compound  symmetry  method  result  expt.
aragonite (CaCO$_3$)  -  r²SCAN  bulk modulus 77 GPa  bulk modulus 64.8 GPa (aragonite, powder, K0' = 4, high-pressure X-ray diffraction)
Pr$_4$Te$_3$Se  Pm-3m, No. 221  r²SCAN+rVV10  density 6.78 g/cm³; energy above competing phases 46 meV/atom; states at Fermi level 0.53 per eV per atom  -